compound  system  functional  remark  O 1s core-level binding energy shift relative to the O average in the defect-free film [eV]
non-crystalline InGaZnO₄ formed by cooling at 270 kelvin per picosecond  O atom (of a hydroxyl; neighbours Zn at 2.04 Å (which has 6 O), Zn at 2.06 Å (4 O), In at 2.24 Å (6 O); H at 0.975 Å; 0.98 Å from the defect) at interstitial H (charge +1; as a hydroxyl; nearest metals Zn at 2.4 Å, Zn at 2.5 Å, Ga at 2.6 Å, In at 2.8 Å and Zn at 2.8 Å)  LAK ΔSCF on r2SCAN geometries  a learned potential made the glass; includes a lasting rearrangement of the glass; without the cell's charged background, about 0.2 eV higher per unit of positive charge  1.86